Calculated properties

r2SCAN+rVV10 run on Ag_4 cluster supported on a WSe2 monolayer, most stable structure that is 3D or stands on the surface finished: shortest Ag-Ag distance within the cluster = 2.62 Å, shortest distance to a surface Se atom = 2.63 Å, net Bader charge on the cluster = 0.22 e, net Hirshfeld spin moment on the cluster = 0.0 μB, adhesion energy against the free cluster frozen in this shape (positive if bound) = 1.72 eV
scalar-relativistic ωB97M-V run on neutral Rb atom interacting with a neutral Nb atom in vacuum, lowest-energy state found, separate α and β spatial orbitals (remark: unlike r2SCAN's) finished: net number of unpaired spins (0.3 Å apart) = 0.00, net number of unpaired spins (2.2 Å apart) = 4, net number of unpaired spins (2.4 Å apart) = 4, net number of unpaired spins (2.6 Å apart) = 4, net number of unpaired spins (2.8 Å apart) = 4
ωB97M-V//r2SCAN+rVV10 run on OH-terminated amorphous Ta2O5 (4.7 OH nm⁻²), reaction O-H* + MoO2Br2 → O-MoOBr2(OH)*, cell footprint 1.27 nm² (remark: r2SCAN+rVV10 missed its lab check on barriers; a higher saddle may lie on the way; includes a surface proton's move; one patch of a glass that a learned potential made; other bonds change too; the slab has a lower form) finished: activation barrier (from the adsorbed state) = 0.35 eV
optB88-vdW//r2SCAN+rVV10 run on germanium (100) surface, 2×1 dimer reconstruction, with one hydrogen atom on each dimer atom, reaction Ge-H* + PCl3 → Ge-Cl* + PHCl2, cell footprint 1.28 nm² (remark: not checked against measurements) finished: reaction energy (from the separated reactants to the adsorbed products) = -0.85 eV, reaction energy (from the separated reactants to the separated products) = -0.47 eV, desorption energy of the gaseous product = 0.37 eV
ωB97M-V without VV10//ωB97X-D3(BJ) run on gaseous TaCl3(OtBu), name: (tert-butoxo)trichlorotantalum finished: dipole moment = 4.28 D
PBEsol + non-self-consistent spin-orbit coupling on rescaled r2SCAN geometries run on molybdenum silicide Mo3Si [Pm-3n, #223], freestanding 0.43-nm-thick (110)-oriented thin film, thickness 5 atomic layers, two Si-terminated surfaces, T = 300 K, I ∥ [1-10] (remark: not checked against measurements) finished: ballistic conductance per width = 4.29 G₀/nm, ballistic conductance per cross-sectional area = 0.774 ×10¹⁵ S/m², ratio to the bulk's ballistic conductance per area = 1.01, ratio to the bulk's conductivity (at the same constant relaxation time) = 0.763
PBE0-D3(BJ) run on gaseous MgEt2 finished: Mg-C distance (centre to ligand) = 2.104 Å, intrinsic atomic orbital charge on the central Mg = 1.35 e, Bader charge on the central Mg = 1.53 e
r2SCAN+SOC + Boltzmann transport with a constant mean free path run on strontium aluminum germanide Sr3Al2Ge2 [Immm, #71], r2SCAN-optimized geometry with lattice parameters a < b < c (remark: not checked against measurements) finished: transverse orbital magnetoresistance Δρ/ρ (averaged over three axes, with field times mean free path at 100 T nm) = 0.51 %, transverse orbital magnetoresistance Δρ/ρ (averaged over three axes, with field times mean free path at 1000 T nm) = 29 %, longitudinal orbital magnetoresistance Δρ/ρ (averaged over three axes, with field times mean free path at 100 T nm) = 0.19 %, longitudinal orbital magnetoresistance Δρ/ρ (averaged over three axes, with field times mean free path at 1000 T nm) = 8.4 %
rev-vdW-DF2 run on adsorbed SiCl on Si-terminated CoSi2(111) carrying 10.8 pre-adsorbed O per nm², 1.12 nm² of surface per periodic cell (remark: the surface itself rearranges; the layer rearranges into a lower form than its reference; an adsorbed state may be short-lived; the layer has a lower arrangement that the search missed; may include a further rebuilding of the surface) finished: shortest bond from adsorbate Si to surface Si = 2.27 Å, shortest bond from adsorbate Si to surface Co = 2.47 Å, Si-Cl bond length within the adsorbate = 2.08 Å
RPBE run on N dangling bond (backed by two Ga and one Al) near the interface of SiO2 on the polar faces of Al0.25Ga0.75N, 0.8 Å into the Al0.25Ga0.75N from interface 2, the N face, (000-1), of Al0.25Ga0.75N against SiO2, total charge 0, reaction: N• + H2 → N-H + H (remark: one path at one site in one model; the start is hardly a minimum; the reactants have a lower arrangement; not checked against measurements) finished: energy of the initial state relative to the neutral dangling bond alone and H2 in the gas = 0.93 eV
HSE06 on r2SCAN geometries run on amorphous Ga-Zn oxide (Ga:Zn = 2:1), O atom (bonded to 2 Ga and 1 Zn; 2.98 Å from the defect) at an O vacancy holding two H (charge +2; as one H on metal and a hydroxyl; the missing O was bonded to 3 Ga; nearest metals Ga at 1.6 Å, Ga at 2.0 Å, Ga at 2.7 Å, Ga at 3.4 Å and Ga at 3.4 Å) (remark: such values missed their lab check; a learned potential made the glass; includes a lasting rearrangement of the glass) finished: quadrupole coupling C_Q of ¹⁷O = 6.54 MHz
HSE06 on r2SCAN geometries run on InGaZnO4 quenched into the amorphous state at 270 K ps⁻¹, O atom (bonded to 3 In and 1 Zn; 3.68 Å from the defect) at interstitial H (charge -1; as a hydroxyl; nearest metals Ga at 2.2 Å, In at 2.6 Å, In at 2.6 Å, Zn at 2.9 Å and In at 3.4 Å) (remark: such values missed their lab check; a learned potential made the glass; it may ionize in a larger cell; metals trap two of the electrons, and in HSE06 such forms are almost never as stable as charge +1; the sign means little, as η is near 1) finished: quadrupole coupling C_Q of ¹⁷O = -2.41 MHz